{"compound": "orthorhombic Cu1 In1 Pd2", "space_group": "Pmmn", "method": "DFT-r2SCAN", "formation energy [eV per atom]": -0.4}
{"compound": "A-site-ordered perovskite LaCu3Mn4O12", "method": "r2SCAN+U", "formation energy [eV per atom]": -1.8}
{"compound": "CsSnAsBr6", "space_group": "P312", "method": "r2SCAN+rVV10", "formation energy [eV per atom]": -0.9}
{"compound": "hexagonal La1 P2 Pt2 Sr1", "space_group": "P63/mmc", "method": "DFT-r2SCAN", "formation energy [eV per atom]": -1.4}
{"compound": "monoclinic Co1 Fe2 Ni1 O12 Sr4", "space_group": "Cm", "method": "r2SCAN+U", "formation energy [eV per atom]": -2.0}
{"compound": "tetragonal Cl4 Cs1 In1", "space_group": "I41/a", "method": "r2SCAN+rVV10", "formation energy [eV per atom]": -1.8}
{"compound": "triclinic C17H16Cl3N3O", "space_group": "P-1", "method": "r2SCAN+rVV10", "formation energy [eV per atom]": -0.1}
{"compound": "monoclinic Li3 Np1 S6 Sc2", "space_group": "C2/m", "method": "DFT-r2SCAN", "formation energy [eV per atom]": -2.0}
{"compound": "hexagonal C1 Ni3", "space_group": "P6322", "method": "DFT-r2SCAN", "formation energy [eV per atom]": 0.1, "experiment": "C1 Ni3 (R-3c): formation enthalpy = 38.456 kJ/mol (298 K)"}
{"compound": "orthorhombic Al2 Y2 Zn1", "space_group": "Immm", "method": "DFT-r2SCAN", "formation energy [eV per atom]": -0.4}
{"compound": "monoclinic K5 Pb2 S5", "space_group": "C2/m", "method": "r2SCAN+rVV10", "formation energy [eV per atom]": -1.0}
{"compound": "Au3PoO6", "space_group": "C2/m", "method": "DFT-r2SCAN", "formation energy [eV per atom]": -0.4}
{"compound": "monoclinic Fe1 Pt1 Sc4", "space_group": "C2/c", "method": "DFT-r2SCAN", "formation energy [eV per atom]": -0.5}
{"compound": "rhombohedral Ac1 Co2 Cs2 O6", "space_group": "R-3m", "method": "r2SCAN+U", "formation energy [eV per atom]": -1.8}
{"compound": "tetragonal In1 Np2 Rh2", "space_group": "P4/mbm", "method": "DFT-r2SCAN", "formation energy [eV per atom]": -0.7}
{"compound": "Li3Sr2Br7", "space_group": "Cmc21", "method": "r2SCAN+rVV10", "formation energy [eV per atom]": -2.0}